When the reaction Sn-O + NH3 → Sn-NH2 + H-O of one molecule with one Sn-O bond in non-crystalline SnO2 (lowest among the bonds of this kind examined) is calculated with r²SCAN+rVV10 (remark: barely checked against measurements; a learned potential made the glass; probably about 0.2 eV too low, to judge by coupled cluster on molecules; the search is unsure in glasses with a metal; the attacked bond doesn't fully break), the energy of the activated complex relative to the free gas and the bare glass is 0.03 eV.

When the reaction Si-C + HBr → Si-Br + H-C of one molecule with one Si-C bond in CH2-bridged OSG (SiCOH) with CH2 at 25% of the bridging sites (modeled as Si32C16O48H32) (one site picked for a low-lying product, d(Si–C) = 1.87 Å, attacked Si bound to 2 O + 2 C, leaving C to 2 H + 2 Si, ∠Si–C–X = 103°, 114°, 116°) is calculated with r²SCAN on r²SCAN+rVV10 geometries (remark: barely checked against measurements; the glass is a bond-switching model; other bonds change too; probably about 0.2 eV too low, to judge by coupled cluster on molecules), the energy of the activated complex relative to the free gas and the bare glass is 3.24 eV and the activation energy relative to the molecule's lowest-energy state next to the bond is 3.36 eV.

We ran rev-vdW-DF2 on r²SCAN+rVV10 geometries on the reaction Hf-O + NH3 → Hf-NH2 + H-O of one molecule with one Hf-O bond in non-crystalline HfAl2O5 (one typical site: 2 Å bond, attacked Hf with 7 O neighbors, leaving O with 1 Al and 2 Hf neighbors, angles to the bond 103° and 121°) (remark: barely checked against measurements; a learned potential made the glass; other bonds change too; probably about 0.2 eV too low, to judge by coupled cluster on molecules; the search is unsure in glasses with a metal; the attacked bond doesn't fully break) and found that its energy of the activated complex relative to the free gas and the bare glass is 2.63 eV and its activation energy relative to the molecule's lowest-energy state next to the bond is 1.79 eV.

We ran HSE06-D3(BJ)//r²SCAN+rVV10 on the ligand transfer O* + SOF2 → O-SOF* + F*, which hands F to a top In atom (originally bonded to 5 O) on bare bixbyite In2O3(111) (1.78 nm² cell) (remark: not checked against measurements; a higher saddle may lie on the way) and found that its saddle-point energy relative to the separated reactants is 0.01 eV and its reverse activation energy is 0.94 eV.

We ran r²SCAN+rVV10 on the etch step (*N)3Si(NH2) + HCl(g) → (*N)3SiCl + NH3(g) (HCl replacing NH2) on β-Si3N4(10-10) (NH2: 4.5 nm⁻², NH: 4.5 nm⁻²) (computational cell spanning 1.32 nm² in the surface plane) (remark: this method missed its lab check on barriers; a higher saddle may lie on the way; a lower path may exist; the saddle covers only a later part of the step) and found that its saddle-point energy relative to the separated-reactant asymptote is -0.15 eV.

We ran rev-vdW-DF2 on r²SCAN+rVV10 geometries on the reaction Si-O + H2S → Si-SH + H-O of one molecule with one Si-O bond in borophosphosilicate glass with three B and two P to 14 Si (modelled as Si28B6P4O75) (at one 1.61 Å bond picked as typical, with the attacked Si bonded to 4 O, and the leaving O to 2 Si at an angle of 150° to the bond) (remark: barely checked against measurements; the glass is a bond-switching model; probably about 0.2 eV too low, to judge by coupled cluster on molecules) and found that its energy of the activated complex relative to the free gas and the bare glass is 2.17 eV and its activation energy relative to the molecule's lowest-energy state next to the bond is 2.46 eV.

When the reaction Si-H + NH3 → Si-NH2 + H2 of one molecule with one Si-H bond in hydrogenated amorphous silicon, with 10% H (modelled as H12Si108) (at one 1.5 Å bond picked as typical, with the attacked Si bonded to H at 1.50, Si at 2.33, Si at 2.35 and Si at 2.48 Å, and the leaving H to 1 Si) is calculated with PBE0-D3(BJ) on r²SCAN+rVV10 geometries (remark: barely checked against measurements; a learned potential made the glass; some cells of the glass have a lower form; probably about 0.2 eV too low, to judge by coupled cluster on molecules; the highest of 2 saddles), the energy of the activated complex relative to the free gas and the bare glass is 1.01 eV.

When the reaction O-H* + NbF5 → O-NbF4* + HF (first ligand exchange) on hydroxylated monoclinic HfO2(-111), with 2.3 terminal OH and 2.3 bridging OH per nm² (1.31 nm² cell) is calculated with HSE06-D3(BJ)//r²SCAN+rVV10 (remark: r2SCAN+rVV10 missed its lab check on barriers), the saddle-point energy relative to the reactant asymptote is -2.50 eV and the reverse barrier from the adsorbed products is 0.03 eV.

We ran r²SCAN+rVV10 on the reaction Si-O + CH3OH → Si-OCH3 + H-O of one molecule with one Si-O bond in amorphous HfSiO4 (at one 1.62 Å bond picked as typical, with the attacked Si bonded to 4 O, and the leaving O to 2 Si at an angle of 133° to the bond) (remark: barely checked against measurements; a learned potential made the glass; probably about 0.2 eV too low, to judge by coupled cluster on molecules; the search is unsure in glasses with a metal) and found that its energy of the activated complex relative to the free gas and the bare glass is 1.74 eV and its activation energy relative to the molecule's lowest-energy state next to the bond is 0.82 eV.

We ran r²SCAN on r²SCAN+rVV10 geometries on the reaction Zn-O + H2O → Zn-OH + H-O of one molecule with one Zn-O bond in amorphous ZnSnO3 (at one 2.06 Å bond picked as typical, with the attacked Zn bonded to 4 O, and the leaving O to 3 Zn and 1 Sn at angles of 86°, 109° and 118° to the bond) (remark: barely checked against measurements; a learned potential made the glass; other bonds change too; probably about 0.2 eV too low, to judge by coupled cluster on molecules; the search is unsure in glasses with a metal) and found that its energy of the activated complex relative to the free gas and the bare glass is 1.22 eV.

We ran r²SCAN+rVV10 on the reaction Si-N + H2 → Si-H + H-N of one molecule with one Si-N bond in non-crystalline Hf2Si2O5N2 (at one 1.68 Å bond picked as typical, with the attacked Si bonded to 2 O and 2 N, and the leaving N to 2 Si and 1 Hf at angles of 126° and 134° to the bond) (remark: barely checked against measurements; a learned potential made the glass; probably about 0.2 eV too low, to judge by coupled cluster on molecules; the search is unsure in glasses with a metal; the attacked bond doesn't fully break; a higher saddle may lie on the way) and found that its energy of the activated complex relative to the free gas and the bare glass is 2.69 eV and its activation energy relative to the molecule's lowest-energy state next to the bond is 1.79 eV.

We ran PBE0-D3(BJ) on r²SCAN+rVV10 geometries on the reaction Zn-O + CH3OH → Zn-OCH3 + H-O of one molecule with one Zn-O bond in non-crystalline InGaZnO4 (at a single typical bond 1.99 Å long, where the attacked zinc has 5 Zn–O bonds and the leaving oxygen has 3 O–Zn and 1 O–Ga bonds, the reacting one at 101°, 105° and 132° to the others) (remark: barely checked against measurements; a learned potential made the glass; other bonds change too; probably about 0.2 eV too low, to judge by coupled cluster on molecules; the search is unsure in glasses with a metal; a higher saddle may lie on the way) and found that its energy of the activated complex relative to the free gas and the bare glass is 3.80 eV and its activation energy relative to the molecule's lowest-energy state next to the bond is 0.29 eV.

When the reaction Si-C + HCl → Si-Cl + H-C of one molecule with one Si-C bond in a-SiOCN (11 at.% H, Si40O40N18C10H14 supercell) (bond length 2.03 Å, one bond selected for a low transition-state energy, attacked Si (CN: 1 O, 1 N, 2 C), leaving C (CN: 4 Si) at 99°, 115° and 116° to the Si–C bond) is calculated with r²SCAN+rVV10 (remark: barely checked against measurements; the glass is a bond-switching model; probably about 0.2 eV too low, to judge by coupled cluster on molecules; the highest of 2 saddles), the energy of the activated complex relative to the free gas and the bare glass is 0.86 eV and the activation energy relative to the molecule's lowest-energy state next to the bond is 1.41 eV.

When the reaction Ge-Se + H2 → Ge-H + H-Se of one molecule with one Ge-Se bond in non-crystalline GeSe (at a typical Ge–Se–Ge linkage of 109°, breaking bond 2.52 Å, target Ge bonded to 3 Se, leaving Se to 2 Ge) is calculated with PBE0-D3(BJ) on r²SCAN+rVV10 geometries (remark: barely checked against measurements; a learned potential made the glass; probably about 0.2 eV too low, to judge by coupled cluster on molecules; the attacked bond doesn't fully break; includes a lasting rearrangement of the glass), the energy of the activated complex relative to the free gas and the bare glass is 1.62 eV.

When the reaction Si-O + CH3OH → Si-OCH3 + H-O of one molecule with one Si-O bond in phosphosilicate glass (P/Si molar ratio 0.125, simulated as Si32P4O74) (at a typical Si–O–Si linkage of 162°, breaking bond 1.61 Å, target Si bonded to 4 O, leaving O to 2 Si) is calculated with rev-vdW-DF2 on r²SCAN+rVV10 geometries (remark: barely checked against measurements; the glass is a bond-switching model; probably about 0.2 eV too low, to judge by coupled cluster on molecules), the energy of the activated complex relative to the free gas and the bare glass is 1.43 eV and the activation energy relative to the molecule's lowest-energy state next to the bond is 1.85 eV.

When the reaction Se-Se + H2 → Se-H + H-Se of one molecule with one Se-Se bond in non-crystalline GeSe2 (at one 2.41 Å bond picked for a low transition state, with the attacked Se bonded to 1 Ge and 1 Se, and the leaving Se to 1 Se and 1 Ge at an angle of 96° to the bond) is calculated with PBE0-D3(BJ) on r²SCAN+rVV10 geometries (remark: barely checked against measurements; a learned potential made the glass; probably about 0.2 eV too low, to judge by coupled cluster on molecules), the energy of the activated complex relative to the free gas and the bare glass is 1.50 eV and the activation energy relative to the molecule's lowest-energy state next to the bond is 1.43 eV.

When the etch step (*Si)2(*SiCl)Si• + Cl2(g) → (*Si)2(*SiCl)SiCl + Cl(g) (the dangling bond taking Cl from Cl2) on Si(100)-(2×1):Cl with one Cl per dimer atom (computational cell spanning 1.18 nm² in the surface plane) is calculated with HSE06-D3(BJ)//r²SCAN+rVV10 with a ωB97M-V cluster correction (remark: r2SCAN+rVV10 missed its lab check on barriers; a higher saddle may lie on the way; its electronic state is in doubt; semilocal DFT tends to lower or remove radicals' barriers; without the halogen atom's spin-orbit coupling), the saddle-point energy relative to the separated-reactant asymptote is 0.20 eV.

We ran HSE06-D3(BJ)//r²SCAN+rVV10 on the etch step (*O)3Hf(OH) + HF(g) + H2O(g) → (*O)3HfF + H2O(g) + H2O(g) (HF replacing OH, with H2O as the proton's relay; Hf in place of the reacting Si atom) on low-cristobalite SiO2(101) carrying 4.9 single silanol (≡Si–OH) sites per nm² (computational cell spanning 1.63 nm² in the surface plane) (remark: r2SCAN+rVV10 missed its lab check on barriers; a barrierless path may exist; the saddle may be that of another motion) and found that its saddle-point energy relative to the separated-reactant asymptote is -1.32 eV.

We ran rev-vdW-DF2 on r²SCAN+rVV10 geometries on the reaction Si-O + HF → Si-F + H-O of one molecule with one Si-O bond in non-crystalline La2Si2O7 (one bond selected for low product energy, r = 1.64 Å, CN(attacked Si) = 4 O, CN(leaving O) = 1 Si + 2 La, angles to the bond at the leaving atom 96° and 108°) (remark: barely checked against measurements; a learned potential made the glass; other bonds change too; probably about 0.2 eV too low, to judge by coupled cluster on molecules; the search is unsure in glasses with a metal; the highest of 2 saddles; a higher saddle may lie on the way) and found that its energy of the activated complex relative to the free gas and the bare glass is 0.27 eV.

When the reaction Si-Si + H2 → Si-H + H-Si of one molecule with one Si-Si bond in non-crystalline SiOₓ of composition x = 1.75 (Si40O70 cell) (mean value for 2 representative bonds) is calculated with r²SCAN+rVV10 (remark: barely checked against measurements; the glass is a bond-switching model; probably about 0.2 eV too low, to judge by coupled cluster on molecules; many such bonds gave no path), the energy of the activated complex relative to the free gas and the bare glass is 2.48 eV and the activation energy relative to the molecule's lowest-energy state next to the bond is 2.58 eV.

We ran r²SCAN+rVV10 on the reaction Al-O + NH3 → Al-NH2 + H-O of one molecule with one Al-O bond in non-crystalline Al2SiO5 (scission of a representative 1.8 Å bond, with 4 O around the attacked aluminum and 3 Al around the leaving oxygen, whose other bonds lie 123° and 127° from it) (remark: barely checked against measurements; a learned potential made the glass; other bonds change too; probably about 0.2 eV too low, to judge by coupled cluster on molecules; the search is unsure in glasses with a metal; the attacked bond doesn't fully break) and found that its energy of the activated complex relative to the free gas and the bare glass is 2.88 eV.

We ran HSE06-D3(BJ)//r²SCAN+rVV10 with a ωB97M-V cluster correction on the reaction SiH2(g) + Cl* → SiH2Cl* (insertion in a surface bond) at a surface Ge atom on Cl-passivated Ge(001)-(2×1) (cell cross-section 2.56 nm² parallel to the surface) (remark: not checked against measurements; a barrierless path may exist; a lower path may exist; a structure isn't fully relaxed; other bonds change too) and found that its ΔETS with reactants at infinite separation as reference is -0.65 eV.

When the reaction Si-O + NH3 → Si-NH2 + H-O of one molecule with one Si-O bond in amorphous CaMgSi2O6 (at one 1.7 Å bond picked for a low transition state, with the attacked Si bonded to 5 O, and the leaving O to 2 Si at an angle of 126° to the bond) is calculated with PBE0-D3(BJ) on r²SCAN+rVV10 geometries (remark: barely checked against measurements; a learned potential made the glass; other bonds change too; probably about 0.2 eV too low, to judge by coupled cluster on molecules; the search is unsure in glasses with a metal), the energy of the activated complex relative to the free gas and the bare glass is 1.06 eV.

We ran HSE06-D3(BJ)//r²SCAN+rVV10 with a ωB97M-V cluster correction on the etch step (*Ge)(*Si)GeCl2 + Cl(g) → (*Ge)GeCl3 + *Si• (Cl• breaking the Ge-Si back bond, from the Ge side; once the site has reacted with 1 Cl2) on Si0.5Ge0.5(100) 2×1 with a single Cl bonded to each dimer atom (at a site where one Ge atom starts bonded to Cl at 2.18, Cl at 2.27, Si at 2.44, Ge at 2.53 Å, 1.22 nm² cell) (remark: r2SCAN+rVV10 missed its lab check on barriers; includes the strain of a crowded layer; one random arrangement of the alloy; semilocal DFT tends to lower or remove radicals' barriers; the path was followed in a higher electronic state; the saddle may be that of another motion; without the halogen atom's spin-orbit coupling) and found that its saddle-point energy relative to the separated reactants is 0.01 eV.

We ran r²SCAN on r²SCAN+rVV10 geometries on the reaction Al-O + NH3 → Al-NH2 + H-O of one molecule with one Al-O bond in non-crystalline LaAlO3 (at one 1.78 Å bond picked for a low transition state and for a low product, with the attacked Al bonded to 4 O, and the leaving O to 3 Al and 1 La at angles of 91°, 92° and 175° to the bond) (remark: barely checked against measurements; a learned potential made the glass; other bonds change too; probably about 0.2 eV too low, to judge by coupled cluster on molecules; the search is unsure in glasses with a metal) and found that its energy of the activated complex relative to the free gas and the bare glass is 0.26 eV and its activation energy relative to the molecule's lowest-energy state next to the bond is 0.87 eV.

We ran r²SCAN on r²SCAN+rVV10 geometries on the reaction Ga-O + H2 → Ga-H + H-O of one molecule with one Ga-O bond in non-crystalline Ga2O3 (lowest among the bonds of this kind examined) (remark: barely checked against measurements; a learned potential made the glass; probably about 0.2 eV too low, to judge by coupled cluster on molecules; the search is unsure in glasses with a metal; reducing the cations instead may be far more favourable; includes a lasting rearrangement of the glass) and found that its energy of the activated complex relative to the free gas and the bare glass is 0.51 eV.

When the reaction Mg-O + HF → Mg-F + H-O of one molecule with one Mg-O bond in non-crystalline MgAl2O4 (for one 1.96 Å bond chosen for a low-energy transition state, attacked Mg bonded to 5 O, leaving O bonded to 2 Al and 1 Mg at 109° and 133° to that bond) is calculated with PBE0-D3(BJ) on r²SCAN+rVV10 geometries (remark: barely checked against measurements; a learned potential made the glass; other bonds change too; probably about 0.2 eV too low, to judge by coupled cluster on molecules; the search is unsure in glasses with a metal; the attacked bond doesn't fully break), the energy of the activated complex relative to the free gas and the bare glass is -0.20 eV.

We ran rev-vdW-DF2 on r²SCAN+rVV10 geometries on the reaction Si-Si + CH3OH → Si-OCH3 + H-Si of one molecule with one Si-Si bond in non-crystalline SiC hydrogenated to 42 at.% H (cell formula Si40C44H60) (mean value for 3 representative bonds) (remark: barely checked against measurements; the glass is a bond-switching model; probably about 0.2 eV too low, to judge by coupled cluster on molecules; many such bonds gave no path) and found that its energy of the activated complex relative to the free gas and the bare glass is 2.74 eV and its activation energy relative to the molecule's lowest-energy state next to the bond is 1.59 eV.